When a Zn atom (bonded to 4 O; 3.66 Å from the defect) at interstitial H (charge -1; as H on metal; nearest metals In at 1.7 Å, Ga at 2.9 Å, In at 2.9 Å, Ga at 3.4 Å and Ga at 3.5 Å) in a-InGaZnO4 (low density, 5.53 g/cc) is calculated with r2SCAN (remark: not checked against measurements; a learned potential made the glass; usually not the lowest form at this charge; includes a lasting rearrangement of the glass; without the cell's charged background, about 0.2 eV higher per unit of positive charge; with the core hole its sign may differ), the initial-state chemical shift of the Zn 1s binding energy from its mean in the defect-free film is -0.24 eV and the initial-state zinc 1s core-electron binding energy minus that of the same atom without the defect is -0.47 eV.

When a Zn atom (bonded to 4 O; 2.47 Å from the defect) at an O vacancy holding two H (charge +2; as one H on metal and a hydroxyl; the missing O was bonded to 2 In and 2 Zn; nearest metals Zn at 1.8 Å, In at 2.1 Å, In at 2.4 Å, Zn at 3.0 Å and Ga at 3.4 Å) in amorphous In-Ga-Zn oxide (In:Ga:Zn = 1:1:2) is calculated with r2SCAN (remark: not checked against measurements; a learned potential made the glass; without the cell's charged background, about 0.2 eV higher per unit of positive charge; with the core hole its sign may differ), the initial-state chemical shift of the Zn 1s binding energy from its mean in the defect-free film is -0.41 eV and the initial-state zinc 1s core-electron binding energy minus that of the same atom without the defect is 0.13 eV.

When a Zn atom (bonded to 3 O; to 4 O without the defect; 1.78 Å from the defect) at an O vacancy (charge 0; the missing O was bonded to 1 In and 3 Zn; nearest metals Zn at 1.8 Å, Zn at 1.8 Å, Zn at 1.8 Å, In at 2.2 Å and Zn at 3.1 Å) in amorphous InZnO_x (In/Zn = 1/3) is calculated with r2SCAN (remark: not checked against measurements; a learned potential made the glass; includes a lasting rearrangement of the glass; with the core hole its sign may differ), the initial-state chemical shift of the Zn 1s binding energy from its mean in the defect-free film is 0.58 eV and the initial-state zinc 1s core-electron binding energy minus that of the same atom without the defect is 0.72 eV.

When a Zn atom (bonded to 3 O; 3.33 Å from the defect) at an O vacancy holding one H (charge +1; as H on metal; the missing O was bonded to 4 Zn; nearest metals Zn at 1.7 Å, Zn at 2.1 Å, Zn at 2.7 Å, Zn at 2.7 Å and Ga at 3.2 Å) in amorphous GaZnO_x (Ga/Zn = 1/5) is calculated with r2SCAN (remark: not checked against measurements; a learned potential made the glass; without the cell's charged background, about 0.2 eV higher per unit of positive charge; with the core hole its sign may differ), the initial-state chemical shift of the Zn 1s binding energy from its mean in the defect-free film is 1.05 eV and the initial-state zinc 1s core-electron binding energy minus that of the same atom without the defect is 0.02 eV.

We ran r2SCAN on a Zn atom (bonded to 4 O; 2.95 Å from the defect) at an O vacancy holding two H (charge +2; as one H on metal and a hydroxyl; the missing O was bonded to 3 In; nearest metals In at 2.1 Å, In at 2.2 Å, In at 2.9 Å, Zn at 3.5 Å and In at 3.6 Å) in amorphous InZnO_x (In/Zn = 1/5) (remark: not checked against measurements; a learned potential made the glass; without the cell's charged background, about 0.2 eV higher per unit of positive charge; with the core hole its sign may differ) and found that its initial-state chemical shift of the Zn 1s binding energy from its mean in the defect-free film is 0.25 eV and its initial-state zinc 1s core-electron binding energy minus that of the same atom without the defect is 0.11 eV.

When a Zn atom (bonded to 4 O; 3.64 Å from the defect) at interstitial H (charge -1; as a hydroxyl; nearest metals Ga at 2.3 Å, Zn at 2.4 Å, Zn at 2.7 Å, Zn at 2.8 Å and In at 3.0 Å) in amorphous multicomponent oxide with In, Ga and Zn cations in a mole ratio of 1:3:6 is calculated with r2SCAN (remark: not checked against measurements; a learned potential made the glass; metals trap two of the electrons, and in HSE06 such forms are almost never as stable as charge +1; without the cell's charged background, about 0.2 eV higher per unit of positive charge; with the core hole its sign may differ), the initial-state chemical shift of the Zn 1s binding energy from its mean in the defect-free film is 0.28 eV and the initial-state zinc 1s core-electron binding energy minus that of the same atom without the defect is 0.19 eV.

We ran r2SCAN on a Zn atom (bonded to 4 O and 1 H; to 4 O without the defect; 1.89 Å from the defect) at an O vacancy holding two H (charge +2; as one H on metal and a hydroxyl; the missing O was bonded to 2 Ga and 1 Zn; nearest metals Ga at 1.8 Å, Zn at 1.9 Å, Ga at 2.0 Å, Ga at 3.2 Å and Ga at 3.4 Å) in amorphous In-Ga-Zn oxide (In:Ga:Zn = 1:1:4) (remark: not checked against measurements; a learned potential made the glass; without the cell's charged background, about 0.2 eV higher per unit of positive charge; with the core hole its sign may differ) and found that its initial-state chemical shift of the Zn 1s binding energy from its mean in the defect-free film is 0.89 eV and its initial-state zinc 1s core-electron binding energy minus that of the same atom without the defect is 0.82 eV.

When a Zn atom (bonded to 4 O; 2.57 Å from the defect) at an O vacancy (charge 0; the missing O was bonded to 1 In, 1 Ga and 2 Zn; nearest metals Zn at 1.5 Å, Ga at 1.7 Å, In at 1.9 Å, Zn at 2.6 Å and Zn at 3.6 Å) in amorphous multicomponent oxide with In, Ga and Zn cations in a mole ratio of 2:1:2 is calculated with r2SCAN (remark: not checked against measurements; a learned potential made the glass; with the core hole its sign may differ), the initial-state chemical shift of the Zn 1s binding energy from its mean in the defect-free film is 0.17 eV and the initial-state zinc 1s core-electron binding energy minus that of the same atom without the defect is 0.11 eV.

When a Zn atom (bonded to 4 O; 3.52 Å from the defect) at an O vacancy holding one H (charge +1; as H on metal; the missing O was bonded to 2 In and 1 Zn; nearest metals Zn at 1.8 Å, In at 2.0 Å, In at 2.3 Å, In at 3.3 Å and Zn at 3.5 Å) in amorphous multicomponent oxide with In, Ga and Zn cations in a mole ratio of 2:1:3 is calculated with r2SCAN (remark: not checked against measurements; a learned potential made the glass; without the cell's charged background, about 0.2 eV higher per unit of positive charge; with the core hole its sign may differ), the initial-state chemical shift of the Zn 1s binding energy from its mean in the defect-free film is 0.37 eV and the initial-state zinc 1s core-electron binding energy minus that of the same atom without the defect is 0.11 eV.

We ran r2SCAN on a Zn atom (bonded to 3 O; to 4 O without the defect; 2.39 Å from the defect) at an O vacancy holding one H (charge -1; as H on metal; the missing O was bonded to 3 In; nearest metals In at 1.5 Å, In at 2.1 Å, In at 2.4 Å, Zn at 2.4 Å and In at 3.6 Å) in amorphous In-Zn oxide (In:Zn = 2:1) (remark: not checked against measurements; a learned potential made the glass; it may ionize in a larger cell; metals trap two of the electrons, and in HSE06 such forms are almost never as stable as charge +1; includes a lasting rearrangement of the glass; without the cell's charged background, about 0.2 eV higher per unit of positive charge; with the core hole its sign may differ) and found that its initial-state chemical shift of the Zn 1s binding energy from its mean in the defect-free film is 1.06 eV and its initial-state zinc 1s core-electron binding energy minus that of the same atom without the defect is 0.78 eV.

We ran r2SCAN on a Zn atom (bonded to 4 O; 3.49 Å from the defect) at an O vacancy (charge 0; the missing O was bonded to 2 Ga and 1 Zn; nearest metals Zn at 1.5 Å, Ga at 1.6 Å, Ga at 2.3 Å, Ga at 2.5 Å and Ga at 3.4 Å) in amorphous multicomponent oxide with In, Ga and Zn cations in a mole ratio of 2:1:1 (remark: not checked against measurements; a learned potential made the glass; with the core hole its sign may differ) and found that its initial-state chemical shift of the Zn 1s binding energy from its mean in the defect-free film is 0.15 eV and its initial-state zinc 1s core-electron binding energy minus that of the same atom without the defect is -0.04 eV.

When a Zn atom (bonded to 4 O; 3.58 Å from the defect) at an O vacancy holding one H (charge -1; as H on metal; the missing O was bonded to 2 In, 1 Ga and 1 Zn; nearest metals Ga at 2.0 Å, In at 2.2 Å, In at 2.2 Å, Zn at 2.3 Å and In at 3.4 Å) in amorphous multicomponent oxide with In, Ga and Zn cations in a mole ratio of 5:1:3 is calculated with r2SCAN (remark: not checked against measurements; a learned potential made the glass; it may ionize in a larger cell; metals trap two of the electrons, and in HSE06 such forms are almost never as stable as charge +1; without the cell's charged background, about 0.2 eV higher per unit of positive charge; with the core hole its sign may differ), the initial-state chemical shift of the Zn 1s binding energy from its mean in the defect-free film is -0.01 eV and the initial-state zinc 1s core-electron binding energy minus that of the same atom without the defect is -0.04 eV.

When a Zn atom (bonded to 5 O; 3.78 Å from the defect) at an O vacancy (charge +2; the missing O was bonded to 3 In and 2 Zn; nearest metals Zn at 2.2 Å, In at 2.4 Å, In at 2.4 Å, Zn at 2.4 Å and In at 2.6 Å) in amorphous In-Zn oxide (In:Zn = 1:2) is calculated with r2SCAN (remark: not checked against measurements; a learned potential made the glass; without the cell's charged background, about 0.2 eV higher per unit of positive charge; with the core hole its sign may differ), the initial-state chemical shift of the Zn 1s binding energy from its mean in the defect-free film is -0.07 eV and the initial-state zinc 1s core-electron binding energy minus that of the same atom without the defect is 0.35 eV.

We ran r2SCAN on a Zn atom (bonded to 4 O; 2.25 Å from the defect) at interstitial H (charge +1; as a hydroxyl; nearest metals Zn at 2.2 Å, Zn at 2.3 Å, In at 2.4 Å, Zn at 2.8 Å and In at 2.9 Å) in amorphous InZnO_x (In/Zn = 1/1) (remark: not checked against measurements; a learned potential made the glass; without the cell's charged background, about 0.2 eV higher per unit of positive charge; with the core hole its sign may differ) and found that its initial-state chemical shift of the Zn 1s binding energy from its mean in the defect-free film is 0.26 eV and its initial-state zinc 1s core-electron binding energy minus that of the same atom without the defect is -0.01 eV.

When a Zn atom (bonded to 4 O; to 5 O without the defect; 2.57 Å from the defect) at an O vacancy holding one H (charge -1; as H on metal; the missing O was bonded to 2 In and 1 Zn; nearest metals In at 1.6 Å, In at 2.1 Å, In at 2.2 Å, Zn at 2.6 Å and Zn at 3.1 Å) in amorphous multicomponent oxide with In, Ga and Zn cations in a mole ratio of 3:1:1 is calculated with r2SCAN (remark: not checked against measurements; a learned potential made the glass; it may ionize in a larger cell; metals trap two of the electrons, and in HSE06 such forms are almost never as stable as charge +1; without the cell's charged background, about 0.2 eV higher per unit of positive charge; with the core hole its sign may differ), the initial-state chemical shift of the Zn 1s binding energy from its mean in the defect-free film is 0.60 eV and the initial-state zinc 1s core-electron binding energy minus that of the same atom without the defect is 0.46 eV.

When a Zn atom (bonded to 4 O; 3.45 Å from the defect) at an O vacancy holding one H (charge +1; as H on metal; the missing O was bonded to 2 In and 1 Ga; nearest metals Ga at 1.8 Å, In at 2.2 Å, In at 2.4 Å, Ga at 3.4 Å and Zn at 3.5 Å) in amorphous In-Ga-Zn oxide (In:Ga:Zn = 3:1:2) is calculated with r2SCAN (remark: not checked against measurements; a learned potential made the glass; without the cell's charged background, about 0.2 eV higher per unit of positive charge; with the core hole its sign may differ), the initial-state chemical shift of the Zn 1s binding energy from its mean in the defect-free film is -0.34 eV and the initial-state zinc 1s core-electron binding energy minus that of the same atom without the defect is -0.01 eV.

When a Zn atom (bonded to 4 O; to 5 O without the defect; 3.53 Å from the defect) at interstitial H (charge -1; as a hydroxyl; nearest metals In at 2.6 Å, Zn at 2.6 Å, In at 2.7 Å, Zn at 2.7 Å and In at 2.8 Å) in amorphous multicomponent oxide with In, Ga and Zn cations in a mole ratio of 5:1:6 is calculated with r2SCAN (remark: not checked against measurements; a learned potential made the glass; the structure isn't a minimum in HSE06; it may ionize in a larger cell; metals trap two of the electrons, and in HSE06 such forms are almost never as stable as charge +1; without the cell's charged background, about 0.2 eV higher per unit of positive charge; with the core hole its sign may differ), the initial-state chemical shift of the Zn 1s binding energy from its mean in the defect-free film is 0.18 eV and the initial-state zinc 1s core-electron binding energy minus that of the same atom without the defect is 0.28 eV.

We ran r2SCAN on a Zn atom (bonded to 4 O; 2.92 Å from the defect) at interstitial H (charge -1; as H on metal; nearest metals Ga at 1.6 Å, Zn at 1.8 Å, Zn at 2.8 Å, Ga at 2.9 Å and Ga at 2.9 Å) in amorphous Ga-Zn oxide (Ga:Zn = 1:2) (remark: not checked against measurements; a learned potential made the glass; usually not the lowest form at this charge; without the cell's charged background, about 0.2 eV higher per unit of positive charge; with the core hole its sign may differ) and found that its initial-state chemical shift of the Zn 1s binding energy from its mean in the defect-free film is -0.12 eV and its initial-state zinc 1s core-electron binding energy minus that of the same atom without the defect is -0.25 eV.